Simulation summary

crystal; system; method; shortest C–Se separation, defect charge 0 [Å]; off-centre displacement of the C atom at charge 0 [Å]; shortest C–As separation, defect charge -2 [Å]; off-centre displacement of the C atom at charge -2 [Å]
monoclinic As2Se3; C-for-Se substitution, Wyckoff position 4e, coordinated by 2 As at 2.41 Å on average; r2SCAN+rVV10; 1.96; 2.02; 1.88; 1.20